Calculated properties

Within B2GP-PLYP-D3(BJ)//ωB97X-D3(BJ), gaseous SiF2Br2 (name: dibromodifluorosilane) (remark: not checked against measurements) is found to have an EA_ad of 0.86 eV and a vertical detachment energy of the anion of 2.82 eV. The reaction HfCl4 → HfCl3* + Cl* on amorphous Al2O3 with 7.2 OH per nm² (1.11 nm² cell) was studied in r2SCAN+rVV10 (remark: one patch of a glass that a learned potential made; other bonds change too; the slab has a lower form), where its q_B(reacting O, TS) from Bader charge analysis equals -1.51 e, its q_B(reacting Al, TS) from Bader charge analysis equals 2.58 e, its q_B(reacting Hf, TS) from Bader charge analysis equals 2.60 e and its q_B(reacting Cl, TS) from Bader charge analysis equals -0.83 e. Within HSE06 on r2SCAN+rVV10 geometries, P42/nmc HfO₂ containing 3.12 cation% Si and non-compensating O vacancies on 1.56% of the O sublattice (zero stress, one Hf₃₁SiO₆₃ special quasirandom structure (SQS)) (remark: not checked against measurements) is found to have a calculated electronic band gap (counting any defect levels) of 2.5 eV. A Ga atom (bonded to 4 O; 3.81 Å from the defect) at an O vacancy holding one H (charge +1; as H on metal; the missing O was bonded to 2 In and 2 Zn; nearest metals Zn at 1.7 Å, Zn at 2.0 Å, In at 2.1 Å, In at 3.0 Å and In at 3.5 Å) in amorphous InGaZnO4 (cooled at 270 K/ps) was studied in HSE06 on r2SCAN geometries (remark: such values missed their lab check; a learned potential made the glass), where its nuclear quadrupole coupling constant C_Q of ⁷¹Ga equals -19.3 MHz.